DFT results

Within PBE+D4, the neutral cadmium vacancy (VCd) (next to 8 Cd) in NaCd₃ (Fm3̄m) (32-atom supercell) is found to have a density of states within about 0.4 eV of the Fermi level of 0.339 states/eV per atom.
Ta₂ZrN₃ (P6̄m2) was studied in PBEsol, where its density of states within about 0.4 eV of the Fermi level equals 0.367 states/eV per atom.
Within r2SCAN, L10 PdAu (P4/mmm) (remark: doubtful) is found to have a density of states within about 0.4 eV of the Fermi level of 0.641 states/eV per atom.
N substituting for C (site 4 of 4) in Si5C4Ge (Cm) (25% N) was studied in r2SCAN, where its density of states within about 0.4 eV of the Fermi level equals 0.157 states/eV per atom.
Zr₂Co₂₁B₆ (Fm3̄m) was studied in PBEsol, where its density of states within about 0.4 eV of the Fermi level equals 1.110 states/eV per atom, its spin polarisation near the Fermi level equals -46.16 % and its largest spin moment on one atom equals 1.599 μB.
A substitutional chlorine impurity at the sulfur site (ClS) (site 4 of 4) in W₃ReS₈ (Pmm2) (Cl doping level: 12.5%) was studied in LDA, where its density of states within about 0.4 eV of the Fermi level equals 0.190 states/eV per atom.
Pt3PdSi2 (C222) was studied in PBEsol, where its density of states within about 0.4 eV of the Fermi level equals 0.322 states/eV per atom.
Hf substituting for Zr in rock-salt ZrN (Fm-3m) (1 in 16) was studied in PBEsol, where its density of states within about 0.4 eV of the Fermi level equals 0.309 states/eV per atom.
Within PBEsol, a neutral As interstitial in Nb8As3P5 (Cm) (32-atom cell) is found to have a density of states within about 0.4 eV of the Fermi level of 0.390 states/eV per atom.
Within PBEsol, PdPt3Hg2Te6 (P-3m1) is found to have a density of states within about 0.4 eV of the Fermi level of 0.282 states/eV per atom and an energy of mixing from Pt2HgTe3 and Pd2HgTe3 in the P-3m1 structure of 4.114 meV/atom.
A substitutional antimony impurity at the iridium site (SbIr) in rutile IrO₂ (Sb doping level: 12.5%) was studied in PBEsol, where its density of states within about 0.4 eV of the Fermi level equals 0.420 states/eV per atom.
Within PBE, a neutral silicon-on-palladium antisite defect (SiPd) (site 2 of 3) in PtPd₅Si₃ (Amm2) (36-atom supercell) is found to have a density of states within about 0.4 eV of the Fermi level of 0.234 states/eV per atom.
Within PBEsol, neutral oxygen in an interstitial position (Oᵢ) in TiN (Immm) ((110)-oriented, in-plane biaxial strain of +1%, supercell size 32 atoms) is found to have a density of states within about 0.4 eV of the Fermi level of 0.416 states/eV per atom.
Within PBE, Co4NiSi10 (C2/m) is found to have a density of states within about 0.4 eV of the Fermi level of 0.292 states/eV per atom.
MoVS₄ (P6̄m2) was studied in PBE+D3(BJ), where its density of states within about 0.4 eV of the Fermi level equals 0.293 states/eV per atom, its spin polarisation near the Fermi level equals -19.14 % and its largest spin moment on one atom equals 0.693 μB.
Within PBE, B substituting for C (site 1 of 2) in HfZr4C2N3 (Cm) (1 in 6) (remark: doubtful: the average over energy may be far from the value at the Fermi level itself, and can even change the other way) is found to have a density of states within about 0.4 eV of the Fermi level of 0.251 states/eV per atom.
The neutral oxygen vacancy (VO) (next to 3 Nb and 1 Zr) in ordered Hf₀.₅Zr₀.₅NbO₄ (Pm) (24-atom supercell) was studied in PBEsol, where its density of states within about 0.4 eV of the Fermi level equals 0.400 states/eV per atom.
Within PBEsol, Zr substituting for Hf (site 2 of 2) in Hf2MoWO10 (Cm) (1 in 4) (remark: doubtful: the average over energy may be far from the value at the Fermi level itself, and can even change the other way) is found to have a density of states within about 0.4 eV of the Fermi level of 0.029 states/eV per atom.
Within LDA, the neutral vanadium vacancy (Vac_{V}) in VO₂(R) (24-atom supercell) (remark: doubtful) is found to have a density of states within about 0.4 eV of the Fermi level of 0.408 states/eV per atom.
IrPdGe (P4/nmm) was studied in PBEsol, where its density of states within about 0.4 eV of the Fermi level equals 0.717 states/eV per atom.
LaSn₂Pb (P4/mmm) was studied in WC (remark: doubtful: the average over energy may be far from the value at the Fermi level itself, and can even change the other way), where its density of states within about 0.4 eV of the Fermi level equals 0.604 states/eV per atom.
A neutral nickel-on-zirconium antisite defect (NiZr) in AuBe5-type ZrNi₅ (24-atom supercell) was studied in AM05 (remark: doubtful), where its density of states within about 0.4 eV of the Fermi level equals 1.419 states/eV per atom and its spin polarisation near the Fermi level equals -12.47 %.
Within PBE, Co₂CuAu₃In₆ (P2/m) is found to have a density of states within about 0.4 eV of the Fermi level of 0.500 states/eV per atom, a spin polarisation near the Fermi level of -24.70 %, a largest spin moment on one atom of 0.978 μB and an energy of mixing from CoAuIn2 and CuAuIn2 in the Cmmm structure of -8.154 meV/atom.
Within PBEsol, Fe₃CoB₄ (Imm2) is found to have a density of states within about 0.4 eV of the Fermi level of 0.650 states/eV per atom, a spin polarisation near the Fermi level of -45.50 % and a largest spin moment on one atom of 1.485 μB.